Calculations on an aluminum substitutional on silicon (4-fold site) in a sheet of Si₂Te₃ (1 in 16) with WC (remark: doubtful: it includes the strain energy of another functional's geometry) yield a substitution energy of -0.3 eV.